First-principles data

| Compound | Space group | System | Functional | Remark | Result |
|---|---|---|---|---|---|
| rhombohedral H3SeBr | R3m | - | PET-MAD-S 1.6+D3(BJ) (machine-learned potential) | doubtful: it relaxed to a cell whose proportions differ from the given one's by over 8% | mean atomic volume 16.3 A^3/atom |
| orthorhombic VW2Si6 | Immm | (010) slab, 3.9 Å slab | PET-OMat-S (machine-learned potential) | - | surface energy γ 2.23 J/m2 |
| monoclinic La2Ir2Al2Ga | C2/m | - | PET-OMAD-S (machine-learned potential) | - | K_0 100 GPa |
| tetragonal Pt4GaSi | P4/mmm | Ge_Ga, 1 out of 4 | DFT-HSE06 | doubtful | density of states within about 0.4 eV of the Fermi energy 0.160 states/eV per atom |